Calculated properties

With r²SCAN+U, we obtain for trivanadium heptaoxide (V₃O₇) (C2/c) a mean on site force constant (V) of 566 N/m and a mean on site force constant (O) of 260 N/m. Calculations on Mg₂CdZnS₄ (I-42m) with DFT-r2SCAN yield a largest Pockels coefficient of 1.45 pm/V, a largest n3r of 14.1 pm/V and a largest n3r over the permittivity along the field of 1.89 pm/V. With r²SCAN+rVV10 and r²SCAN, we obtain for ordered Mg₀.₅Cd₀.₅Se (R3m) a largest longitudinal e of 0.29 C/m², a largest longitudinal d of 6.1 pC/N, a largest shear d of 10.3 pC/N, a size of hydrostatic d of 0.2 pC/N, a largest longitudinal g of 84.7 mV m/N and a largest thickness coupling k2 of 1.4 %. With DFT-r2SCAN, we obtain for the Ni 2p core level of Ni3B (Pnma) (reference: NiAl, in space group 221) a binding energy from the Fermi level of 852.39 eV, a binding energy shift of -0.41 eV, an initial state part of the shift of -0.14 eV and a screening part of the shift of -0.27 eV.